{"compound": "beta-silicon nitride", "system": "B-vacancy pair (B_Si–Vac_N), charge +2, Cs symmetry, local vibrational mode: the only one, mainly a stretch of N-B", "method": "DFT (r2SCAN)", "remark": "may lie within the host's longitudinal optical band", "harmonic wavenumber [cm-1]": 1172, "harmonic wavenumber (¹⁰B in place of ¹¹B at the defect's B) [cm-1]": 1201, "harmonic wavenumber (¹⁵N in place of ¹⁴N at an N 1.47 Å from the defect's B) [cm-1]": 1164}
{"compound": "α-cristobalite SiO2(101) slab bearing 4.9 single silanols (≡Si-OH) per square nanometer of surface", "system": "band of the twist of CH2 bonded to C and N (mixed with the rock of CH3 bonded to C; the lower in wavenumber of 2 such; one mode per cell) at the reacting site after the step O-H* + Hf(NEtMe)4 → O-Hf(NEtMe)3* + HNEtMe, 1.6 nm² surface cell", "method": "r2SCAN+rVV10", "remark": "such values missed their lab check in r2SCAN+rVV10; the product may have lower forms", "harmonic wavenumber [cm-1]": 1290}
{"compound": "Si(100)-(2×1)-H phase with all dimers doubly occupied as H–Si–Si–H", "system": "band of the antisymmetric deformation of CH3 bonded to Si (6 modes per cell) at the reacting site after the step Si-H* + SiMe3Cl → Si-SiMe3* + HCl, 1.2 nm² surface cell", "method": "rev-vdW-DF2", "remark": "the product may have lower forms", "harmonic wavenumber (intensity-weighted mean) [cm-1]": 1400}
{"compound": "Ge(111), with one H on each top Ge atom", "system": "band of the Ge-H stretch of GeH bonded to three Ge (one mode per cell) at the reacting site before the step Ge-H* + HfCl4 → Ge-HfCl3* + HCl, 1.2 nm² cell", "method": "r2SCAN+rVV10", "harmonic wavenumber [cm-1]": 2042, "anharmonic wavenumber (Morse estimate) [cm-1]": 1960, "harmonic wavenumber with D in place of H [cm-1]": 1454}
{"compound": "monoclinic HfO2", "space_group": "P21/c", "system": "F on O's site next to interstitial H, charge -2, at a 4-fold site of O, C1 symmetry, local vibrational mode: the 3rd highest of 3", "method": "HSE06 at r2SCAN's lattice", "harmonic wavenumber [cm-1]": 980}
{"compound": "corundum (aluminum oxide)", "system": "Ca-H pair (Ca_Al–H_i), charge +1, C1 symmetry, local vibrational mode: the 3rd highest of 3, a bend or wag of H across its bond to O", "method": "RPBE at r2SCAN's lattice", "harmonic wavenumber [cm-1]": 1018}
{"compound": "4H-silicon carbide", "system": "P-C pair (P_Si–C_i), 4H polytype, charge 0, Cs symmetry, local vibrational mode: the 3rd highest of 4, mostly of atoms other than the defect's C and P, in a phonon gap", "method": "PBEsol at r2SCAN's lattice", "remark": "its lab check passed, but had no case like this", "harmonic wavenumber [cm-1]": 708}
{"compound": "tungstenite (tungsten disulfide)", "space_group": "P63/mmc", "system": "H at an interstitial site (H_i), 2H polytype, at the measured lattice, charge 0, Cs symmetry, local vibrational mode: the 2nd highest of 4, a bend or wag of H across its bond to S", "method": "DFT (PBEsol)", "harmonic wavenumber [cm-1]": 562}
{"compound": "Ru(0001) with no preadsorbed species", "system": "band of the up-and-down vibration of H bonded to three Ru (one mode per cell) at the reacting site after the step H2O → OH* + H* (H2O dissociates at a bond to H), 1.0 nm² surface cell", "method": "r2SCAN+rVV10", "remark": "such values missed their lab check in r2SCAN+rVV10; the product may have lower forms", "harmonic wavenumber [cm-1]": 1140, "harmonic wavenumber with D in place of H [cm-1]": 806}
{"compound": "fluorinated rutile TiO2(110), with 5.2 terminal F and 5.2 bridging F per nm²", "system": "band of the skeletal bend at Ti bonded to two F and four O (mixed with the symmetric Ti-F stretch of F bonded to two Ti; motion of the slab's own bonds; 3 modes per cell), 1.1 nm² surface cell", "method": "rev-vdW-DF2", "remark": "such values missed their lab check in r2SCAN+rVV10; one of several forms of this termination; less sure, as it couples to atoms that were held", "harmonic wavenumber (intensity-weighted mean) [cm-1]": 527}
{"compound": "hydroxylated monoclinic ZrO2(-111) with terminal OH, bridging OH and H2O densities of 2.3, 2.3 and 2.3 nm⁻² respectively", "system": "band of the O-H stretch of hydrogen-bonded OH bonded to two Zr (3 modes per cell), 1.3 nm² surface cell", "method": "r2SCAN+rVV10", "remark": "such values missed their lab check in r2SCAN+rVV10", "harmonic wavenumber (intensity-weighted mean) [cm-1]": 3543, "harmonic wavenumber with D in place of H [cm-1]": 2579}
{"compound": "ordered Hf0.5Zr0.5O2", "space_group": "Pc", "system": "Y-H pair (Y_Hf–H_i), polar orthorhombic phase, Hf and Zr in alternate (001) planes, charge -2, C1 symmetry, local vibrational mode: the 2nd highest of 3", "method": "DFT (r2SCAN)", "harmonic wavenumber [cm-1]": 1198, "harmonic wavenumber (D in place of the defect's H) [cm-1]": 877}
{"compound": "α-gallium nitride", "system": "B-F pair (B_Ga–F_N), charge +2, Cs symmetry, local vibrational mode: the 2nd highest of 9", "method": "HSE06 at r2SCAN's lattice", "harmonic wavenumber [cm-1]": 941}
{"compound": "beta-gallium(III) oxide", "system": "Be-H pair (Be_Ga–H_i), charge +1, at a 4-fold site of Ga, C1 symmetry, local vibrational mode: the highest of 3, mainly a stretch of O-H", "method": "DFT (r2SCAN)", "remark": "a nearby empty level may soften the modes too much", "harmonic wavenumber [cm-1]": 3649, "harmonic wavenumber (D in place of the defect's H) [cm-1]": 2653, "harmonic wavenumber (¹⁸O in place of ¹⁶O at an O 0.97 Å from the defect's H) [cm-1]": 3638}